DFT results

| crystal | space group | system | functional | remark | result |
|---|---|---|---|---|---|
| PdPtGeSi | Pmn2_1, orthorhombic | - | PBE | - | density of states within about 0.2 eV of the Fermi level 0.254 states/eV per atom |
| θ-tantalum mononitride | P-6m2, hexagonal | (11-20) surface plane, film 8.8 angstroms in thickness | PBEsol | - | density of states within about 0.2 eV of the Fermi level 0.508 states/eV per atom |
| LaAu | Cmcm, orthorhombic | (010) surface plane, film 22.7 angstroms in thickness | PW91 | - | density of states within about 0.2 eV of the Fermi level 0.879 states/eV per atom |
| InAg3 | I4/mmm, tetragonal | (100) surface plane, film 4.2 angstroms in thickness | optB88-vdW | doubtful: the k-mesh, or the interpolation on it, may be too coarse | density of states within about 0.2 eV of the Fermi level 0.309 states/eV per atom |
| LiRuGa2 | Fm-3m, cubic | (110) surface plane, film 6.4 angstroms in thickness | PBE | - | density of states within about 0.2 eV of the Fermi level 0.493 states/eV per atom |
| Hf3TiC2N2 | P4mm, tetragonal | (110) surface plane, film 6.8 angstroms in thickness | PBE | - | density of states within about 0.2 eV of the Fermi level 0.260 states/eV per atom |
| V4GaS8 | F-43m, cubic | (001) surface plane, film 14.4 angstroms in thickness | r2SCAN | - | density of states within about 0.2 eV of the Fermi level 0.133 states/eV per atom; spin polarisation near the Fermi level -92.48 %; largest spin moment on one atom 1.448 μB |
| Hf2CN | R-3m, rhombohedral | (11-20) surface plane, film 9.7 angstroms in thickness | PBE | - | density of states within about 0.2 eV of the Fermi level 0.367 states/eV per atom |
| HfZr2N3 | I4/mmm, tetragonal | (001) surface plane, film 20.6 angstroms in thickness | LDA | - | density of states within about 0.2 eV of the Fermi level 0.346 states/eV per atom |
| elemental iron (Fe) | Fm-3m, cubic | (110) surface plane, film 7.2 angstroms in thickness | PBEsol | doubtful | density of states within about 0.2 eV of the Fermi level 1.968 states/eV per atom |
| titanium monosilicide (TiSi) | Cmmm, orthorhombic | (010) surface plane, film 6.3 angstroms in thickness | PBE | - | density of states within about 0.2 eV of the Fermi level 0.756 states/eV per atom |
| R8 germanium | - | - | PBE | - | density of states within about 0.2 eV of the Fermi level 0.127 states/eV per atom |